crystal	symmetry	theory	remark	E_form [eV/atom]
monoclinic La2C2N4IBr	Pm, no. 6	LDA	doubtful: it includes the strain energy of another functional's geometry	-1.30